First-principles data

We ran r2SCAN ΔSCF on r2SCAN+rVV10 geometries on a surface Ni atom (bonded to 6 Al and 4 Ni, and to Ti of the adsorbate; 0.1 Å below the adsorbate-free surface's top heavy atom) beside reacted TiI4 (split into I3Ti (on Ni) and I (on Al and Ni)) on bare NiAl(110) (coverage 1.08 per nm²) (remark: its lab check passed, but had no case like this; other products may be lower) and found that its Ni 2p3/2 binding energy (referenced to the Fermi level, calibrated to one measured line) is 853.34 eV, its Ni 2p3/2 core-level shift with respect to the substrate line is 0.47 eV, its Ni 2p3/2 CLS in the initial-state approximation, relative to the substrate peak is 0.63 eV and its final-state contribution to the Ni 2p3/2 core-level shift relative to the substrate peak is -0.16 eV.
When the dissociative attachment process e + PtOCl → Cl + PtO⁻ in the gas phase is calculated with B2GP-PLYP-D3(BJ)//ωB97X-D3(BJ) (remark: not checked against measurements; a ground state's spin is unsure), the thermochemical reaction threshold ΔE(0 K) is 1.01 eV.
We ran r2SCAN+rVV10 on antipolar orthorhombic ZrO2 (space group Pbca) in which gadolinium and scandium substitute for 3.12% and 3.12% of the cations, respectively, and 1.56% of the oxygen sites are left empty to compensate (σ = 0, single SQS configuration, Zr30GdScO63) and found that its effective coordination of O atoms is 3.4 and its average first-shell bond length of O is 2.147 Å.
When the bond scission of adsorbed RuOF2 that gives RuOF* and F* on ruthenium (0001) is calculated with harmonic transition-state theory on RPBE//rev-vdW-DF2, the log10(kf/s⁻¹) at 200 °C is 11.8, the log10(kf/s⁻¹) at 300 °C is 12.0, the log10(kf/s⁻¹) at 400 °C is 12.2, the log10 of the reverse rate coefficient in s⁻¹ per surface site at 300 °C, for unit coverages of the reacting species is 8.9 and the log10 of the reactive sticking coefficient at 300 °C is 0.0.
We ran PBEsol on HSE06 geometries on the fluorine-hydrogen pair (F_O–H_i) in monoclinic HZO (HfZrO4) (Pc) (polar orthorhombic phase, Hf and Zr in alternate (001) planes, charge +1, spin 1/2, on the O site with 1 Hf and 2 Zr at a mean 2.11 Å, about C1 symmetry, nucleus: O with 2 Hf at 2.14 to 2.18 Å and 2 Zr at 2.14 to 2.18 Å, 2.18 Å from the atom with the most spin) (remark: this charge is never the stable one) and found that its ¹⁷O A_iso is -0.70 MHz, its ¹⁷O anisotropic hfi parameter (A∥ − a)/2 is -5.93 MHz, its eQV_zz/h at the ¹⁷O nucleus is -0.79 MHz and its atomic spin population (Voronoi partitioning) is 0.075 electrons.
When SiH3Cl/(2×2)-O/Ir(111) with a quarter monolayer of fcc-site O (coverage 0.98 per nm², reacted: split into SiCl (on Ir and O), 2 × H (on Ir) and OH (with O from the surface, unbound), 3 Si-H bonds opened) is calculated with vdW-DF2 (remark: not checked against measurements; other products may be lower), the energy of reactive adsorption from the gas phase, negative for exothermic adsorption is -2.57 eV.
When the reaction Si-H* + Hf(NMe2)4 → Si-NMe2* + HfH(NMe2)3 (Hf(NMe2)4 = tetrakis(dimethylamido)hafnium) on dimerized (100) face of Si0.5Ge0.5 (2×1 reconstruction, every dimer atom singly H-terminated) (lateral cell area: 1.22 nm²) is calculated with rev-vdW-DF2//r2SCAN+rVV10 (remark: not checked against measurements; one random arrangement of the alloy), the net reaction energy with reactants and products at infinite separation is 0.37 eV.
When a free-standing 0.63 nm thick (100) film of Mo (Im-3m) (4 atomic layers) is calculated with PBEsol on rescaled r2SCAN geometries (remark: this method missed its lab check on elements' work functions), the Φ is 3.94 eV.
We ran transition-state theory on rev-vdW-DF2//r2SCAN+rVV10 on the reaction O-[C2H5]* + MoO2Cl2 → O-MoOCl2(O[C2H5])* at a full inhibitor layer of iodoethane (bound by EtI + H* → C2H5* + HI; 4.5 per nm²), less one molecule per cell, on non-crystalline Al2O3 with 7.2 surface OH groups per square nanometer (in-plane cell area 1.11 nm², pressure of the gas 10 Pa) (remark: not checked against measurements; one patch of a glass that a learned potential made; the slab has a lower form; with estimated vibrations) and found that its log10 of the net turnover frequency in s⁻¹ at 250 °C, neglecting competing reactions is -16.2, its log10 of the net turnover frequency in s⁻¹ at 400 °C, neglecting competing reactions is -12.8 and its log10 of the net turnover frequency in s⁻¹ at 550 °C, neglecting competing reactions is -10.6.
When the etch step (*Si)2(*SiF)CF + HF(g) → (*Si)2CHF + *SiF2 (HF breaking the C-Si dimer bond; C in place of the reacting Si atom) on silicon (100) surface in the 2×1 reconstruction with one fluorine atom at each end of every dimer (periodic slab with a lateral area of 1.18 nm²) is calculated with HSE06-D3(BJ)//r2SCAN+rVV10 (remark: not checked against measurements), the pre-reaction adsorption energy (negative = favorable) is -0.15 eV and the E_rxn (product minus isolated reactants) is -2.32 eV.
We ran r2SCAN with semicore states on an O atom (bonded to 2 In, 1 Ga and 1 Zn at 1.91 to 2.24 Å) in a-In–Ga–Zn–O with cation ratio In:Ga:Zn = 2:1:1 (quenched structure 1, no defects) (remark: such values missed their lab check; a learned potential made the glass) and found that its ¹⁷O quadrupolar coupling constant C_Q is 1.66 MHz.
We ran transition-state theory on rev-vdW-DF2//r2SCAN+rVV10 (no better than guessing on published processes) on the initial uptake of WOCl4 with no inhibitor on bare TiN(100) vs. a-Al2O3, σ(OH) = 7.2 nm⁻² (P_prec = 10 Pa) (remark: this method missed its lab check on sticking probabilities; first steps on ideal surfaces, not a film's selectivity; one patch of a glass that a learned potential made; the slab has a lower form; this approach missed its lab check on selectivity; uptake on Al2O3 may be too high; uptake on TiN(100) may be too high) and found that its base-10 logarithm of the TiN(100)-to-Al2O3 uptake rate ratio at 250 °C is 0.0, its base-10 logarithm of the TiN(100)-to-Al2O3 uptake rate ratio at 400 °C is 0.0 and its base-10 logarithm of the TiN(100)-to-Al2O3 uptake rate ratio at 550 °C is 0.0.
We ran harmonic transition-state theory on optB88-vdW//rev-vdW-DF2 on the elementary step *HF → *F + *H on Co(0001) (remark: the same calculation in rev-vdW-DF2 missed its lab check on barriers) and found that its log10(kf/s⁻¹) at 200 °C is 7.9, its log10(kf/s⁻¹) at 300 °C is 8.5, its log10(kf/s⁻¹) at 400 °C is 8.9, its log10 of the reverse rate coefficient in s⁻¹ per surface site at 300 °C, for unit coverages of the reacting species is 2.3 and its log10 of the reactive sticking coefficient at 300 °C is -3.4.
When the gas-phase dissociative ionization e⁻ + Me2NNH2 → NMe2 + NH2⁺ + 2 e⁻ (parent molecule: 1,1-dimethylhydrazine) is calculated with r2SCAN-D4//ωB97X-D3(BJ), the thermochemical reaction threshold ΔE(0 K) is 13.32 eV.
We ran r2SCAN+rVV10 on a 5-layer stack of GaSe in AbbA BccB CaaC AbbA BccB stacking (sites lettered from the bottom, anions in capitals) and found that its out-of-plane distance between the interfacial atomic planes of layers 1 and 2 from the bottom is 3.303 Å, its out-of-plane distance between the interfacial atomic planes of layers 2 and 3 from the bottom is 3.295 Å, its out-of-plane distance between the interfacial atomic planes of layers 3 and 4 from the bottom is 3.295 Å and its out-of-plane distance between the interfacial atomic planes of layers 4 and 5 from the bottom is 3.303 Å.
We ran HSE on H interstitial in amorphous In-Ga-Zn-O (In:Ga:Zn = 3:1:1) (EF − E_CBM = 0, Δμ = 0 with respect to ½H2) (remark: a learned potential made the glass; not checked against measurements) and found that its standard deviation of the defect formation energy across sites (q = +1) is 0.22 eV and its standard deviation of the formation energy over sites in charge state -1 (only hydride configurations counted for charge -1) is 0.25 eV.
When inward diffusion of B at the Al-terminated θ-CuAl2(001) surface (1.4 B atoms/nm², from its most stable site up to 2.15 Å deep to that 2.15 to 4.3 Å deep) is calculated with r2SCAN+rVV10 on rescaled rev-vdW-DF2 geometries (remark: not checked against measurements), the overall classical barrier height (ZPE excluded) is 0.38 eV.
We ran rev-vdW-DF2 on the surface step RuO3(OH)* + H* ⟶ RuO3* + H2O* on RuSi(110) with the CsCl structure and mixed Ru/Si termination (remark: this method missed its lab check; the saddle is only one stage's, and another may be higher; DFT didn't follow the whole path; a reactant or product has no intact minimum) and found that its barrier height from the separately adsorbed reactants is 1.86 eV.
We ran ωB97M-V//ωB97X-D3(BJ) on gaseous Co(CO)4 (name: tetracarbonylcobalt) and found that its Co 3d character of the orbital vacated on vertical ionization is 64 %, its C 2p character of the orbital vacated on vertical ionization is 18 %, its O 2p character of the orbital vacated on vertical ionization is 12 % and its r_rms (ionized orbital, vertical ionization) is 1.4 Å.
When the gas-phase reaction H2O + Si(CH3)(OSiH3)3 → CH4 + Si(OH)(OSiH3)3 (second reactant: a molecular model of a methyl; surface modeled: a low-k organosilicate) is calculated with PBE0-D3(BJ)//ωB97X-D3(BJ) (remark: not checked against measurements), the 298 K reaction enthalpy is -98.7 kJ/mol.
When a C atom (bonded to H and 3 C) of gaseous pentamethylcyclopentadiene (C5Me5H) (isolated-molecule calculation) is calculated with r2SCAN ΔSCF on r2SCAN+rVV10 geometries, the C 1s core-electron binding energy (CEBE) relative to vacuum after calibration to a single measured line is 290.20 eV, the C 1s CLS relative to C coordinated to 4 H in an isolated CH4 molecule is -0.64 eV, the initial-state component of the C 1s binding energy shift with respect to C coordinated by 4 H atoms in gaseous CH4 is 0.56 eV and the final-state term of ΔBE(C 1s) vs. gas-phase CH4 (reference C bonded to 4 H) is -1.20 eV.
When one CO2 molecule in amorphous organosilicate dielectric (SiCOH) averaging 0.33 methyl groups per silicon atom (simulated as Si30C10O55H30) (at one cell's bottleneck, in a ring of 11 Si and 11 O atoms, centred 1.64 Å from the nearest atom of the undisturbed glass, closest contact O to H 2.38 Å, at the transition state) is calculated with r2SCAN+rVV10 (remark: the glass is a bond-switching model), the guest harm. vib. freq. (7th highest, glass fixed) is 110 cm-1 and the guest harm. vib. freq. (8th highest, glass fixed) is 50 cm-1.
We ran HSE06-D3(BJ)//r2SCAN+rVV10 on the etch step (*N)2(*NH)Si(SH) + H2O(g) → (*N)2Si(OH)(SH)···*NH2 (H2O adding across the Si-N back bond (to *NH)) on β-Si3N4(0001) with surface group densities of 6.0 nm⁻² for NH2 and 6.0 nm⁻² for NH (periodic slab with a lateral area of 1.50 nm²) and found that its calculated thin-slab bandgap (before the etch step, surface states included) is 4.36 eV, its E_HOMO − E_vac of the slab before reaction is -5.16 eV, its vacuum-aligned LUMO level of the starting slab is -0.80 eV, its calculated thin-slab energy gap at the reaction saddle point, taking surface states into account is 4.44 eV and its calculated HOMO–LUMO gap of the thin slab with the reaction products adsorbed, including surface states is 4.43 eV.
When orthorhombic AlYSi (Cmcm) (after r2SCAN structural relaxation, unit cell with a < c < b) is calculated with r²SCAN, the Fermi velocity averaged over the Fermi surface is 7.43 ×10⁵ m/s.
We ran DD-RSH-CAM on a nickel interstitial in monoclinic Al7ScN8 (Cm) (chemically ordered alloy) and found that its shortest Ni–N separation, defect charge +2 is 1.99 Å, its shortest Ni–N separation, defect charge +1 is 1.90 Å, its shortest Ni–N separation, defect charge 0 is 1.89 Å and its shortest Ni–N separation, defect charge -1 is 1.93 Å.
When gaseous Cu(NEt2) (name: (diethylamido)copper) is calculated with ωB97X-D3(BJ), the Cu Hirshfeld charge is 0.36 e and the q_Hirshfeld(NEt2) is -0.36 e.
When the transition state for inward diffusion of C at Al3Sc(111) with mixed Al/Sc termination (1.1 C/nm², most stable subsurface site at depth ≤ 2.15 Å ↔ most stable site at depth 2.15–4.3 Å) is calculated with rev-vdW-DF2, the vibrational wavenumber of C in the frozen host (lower of two modes normal to the path) is 401 cm-1 and the upper transverse-mode frequency of carbon in the rigid-lattice approximation is 729 cm-1.
When the vacancy-vacancy pair (V_O–V_Zn) in zincite (zinc oxide) (charge 0, atom: Zn with 4 O at 1.89 to 2.02 Å, 3.1 Å from the defect) is calculated with HSE06 ΔSCF on r2SCAN geometries (remark: such values missed their lab check, which had only other elements), the binding-energy shift of the Zn 2p photoemission peak from its position in the defect-free material is -0.51 eV.
When indium incorporated on the boron sublattice in c-boron arsenide (neutral charge state) is calculated with HSE06 (partly with r2SCAN force constants) + T-matrix and Boltzmann transport (remark: the same calculation in r2SCAN missed its lab check; from a small supercell, whose images affect the defect strongly), the defect concentration giving ΔκL/κL,0 = −10% at 300 K is 4.3e+17 per cm³ and the defect concentration giving ΔκL/κL,0 = −50% at 300 K is 4.5e+18 per cm³.
We ran B3LYP-D4/C-PCM with no outer waters on [HfCl2(OH)3(H2O)]⁻ in aqueous solution (octahedral, S = 0) and found that its shortest Hf–Cl bond length is 2.576 Å, its longest Hf–Cl bond is 2.591 Å, its shortest hafnium–hydroxide bond length is 2.012 Å, its longest Hf–OH bond length is 2.022 Å and its Hf–O(water) bond distance is 2.340 Å.
We ran ωB97M-V//ωB97X-D3(BJ) on gaseous SiCl2(OH)2 (name: dichlorodihydroxysilane) and found that its Si 3s contribution to the orbital occupied by the extra electron at the optimized anion geometry is 29 %, its Cl 3p contribution to the orbital occupied by the extra electron at the optimized anion geometry is 27 %, its Si 3p contribution to the orbital occupied by the extra electron at the optimized anion geometry is 25 %, its O 2p contribution to the orbital occupied by the extra electron at the optimized anion geometry is 10 %, its portion of the geometry-optimised anion's extra-electron orbital falling outside the shells occupied in the free atoms is 7 % and its root-mean-square orbital radius r_rms of the excess electron (relaxed anion) is 2.0 Å.
When Ge on Si's site next to interstitial F in α-quartz SiO2 (P3221) (charge -1) is calculated with r²SCAN (remark: such values missed their lab check), the O 1s binding energy shift from the defect-free crystal in the initial-state approximation, for one atom 1.9 Å from the defect centre (lower value of 2 site types at this distance) is -1.56 eV, the O 1s BE(defective) − BE(pristine), initial state only, single atom, higher-valued of 2 kinds of site at 1.9 Å from the defect centre is -1.41 eV, the initial-state O 1s core-level shift ΔEB with respect to the perfect crystal for the atom at 2.0 Å from the defect centre is -1.22 eV, the initial-state Si 2p core-level shift ΔEB with respect to the perfect crystal for the atom at 2.7 Å from the defect centre is -1.00 eV, the initial-state O 1s core-level shift ΔEB with respect to the perfect crystal for the atom at 2.7 Å from the defect centre is -1.73 eV and the initial-state Si 2p core-level shift ΔEB with respect to the perfect crystal for the atom at 2.9 Å from the defect centre is -1.11 eV.